Computed values

Formula & Space group & Functional & Calculated bandgap energy [eV] \\
\hline
Ti2RhAl5 & Cmmm & optB88-vdW & 0.00 \\
CsGaCl3 & P-1, #2 & DD-RSH-CAM & 7.09 \\